GGA-PBEsol gives the (110) facet of Ca5Mg4Y in P4/mmm (5.5 Å thick film) a work function of 2.85 eV.

r2SCAN+D3(BJ) predicts that the (0001) facet of CuAl4 in R-3m (11.1 Å thick film) has a work function of 3.90 eV.

GGA-PBEsol gives the (001) facet of AuAg in Imma (16.2 Å thick film) a work function of 4.74 eV.

r2SCAN meta-GGA gives the (010) facet of Ti6O in Cmmm (12.2 Å thick film) a work function of 3.45 eV.

TM gives the (010) surface of La2Cu2O5 in Pbam (10.4 Å film) a work function of 4.01 eV.

GGA-PBEsol gives the (010) facet of Ag2AsS3 in Imm2 (22.8 Å thick film) a work function of 5.47 eV.

vdW-DF3-opt1 predicts that the (100) facet of TiRh5 in Cmmm (5.7 Å thick film) has a work function of 4.95 eV.

r2SCAN meta-GGA predicts that the (010) facet of TiNi2CuAl2 in Amm2 (6.3 Å thick film) has a work function of 4.57 eV.

GGA-PBEsol gives a film, in (100) orientation, of chromium diphosphide (CrP2) (ca. 7 Å thick) a work function of 4.69 eV.

vdW-DF3-opt2 predicts that a two-dimensional structure of Co2AsTe2 in P63/mmc (2-layer-thick film) has a work function of 4.84 eV.

r2SCAN meta-GGA predicts that the (001) surface of Mg2Ga2Al3 in C2/m (13.3 Å film) has a work function of 4.21 eV.

HSE06 hybrid DFT predicts that the (10-11) facet of Ba4Zn2In in R-3m (4.9 Å thick film) has a work function of 2.08 eV.